First-principles data

amorphous InGaZnO4, nearest metal to an H on metal at an O vacancy holding two H (charge +2); r2SCAN (remark: such values missed their lab check; a learned potential made the glass; some sites include a lasting rearrangement of the glass); mean absolute ⁶⁷Zn NQCC (C_Q) across 5 sites where that atom is Zn: 18.7 MHz; smallest absolute ⁶⁷Zn NQCC (C_Q) of 5 sites with Zn in that position: 12.5 MHz; maximum magnitude of the ⁶⁷Zn quadrupolar coupling constant C_Q over 5 sites where that atom is Zn: 26.0 MHz; 1σ spread in the magnitude of C_Q(⁶⁷Zn) across 5 Zn sites: 4.9 MHz; gallium-71 quadrupolar coupling magnitude C_Q averaged across 6 sites where the atom is gallium: 15.2 MHz; min abs(C_Q) of ⁷¹Ga for 6 sites with Ga as that atom: 8.9 MHz
Al–Cl scission in adsorbed Al(N(CH3)2)2Cl yielding surface-bound Al(N(CH3)2)2 and Cl fragments on Al/Ni-terminated NiAl(110); RPBE//rev-vdW-DF2 (remark: the saddle has no imaginary mode on a rigid slab; the top lies below the separated reactants or products); forward barrier Ea,fwd, referenced to the adsorbed reactant: 0.73 eV; ETS − E(gas-phase reactant): -0.30 eV
TiO2 in the anatase structure with Ti-site substitution of 1 Hf per 8 f.u., unstressed P-42m structure, a ≤ b in the ideal anatase setting; LDA (remark: not checked against measurements); a-axis lattice constant: 3.767 Å; unit-cell edge length b: 3.767 Å; cell length c: 9.617 Å; V_cell/Z: 34.12 Å³
an adlayer of CH3 on Si-terminated Mo5Si3(110), 1.01 nm² cell; rev-vdW-DF2 (remark: not checked against measurements; the surface itself rearranges; a forced packing, past saturation); coverage-averaged adsorption energy at 14.9/nm², per adsorbate, negative when stable: -0.97 eV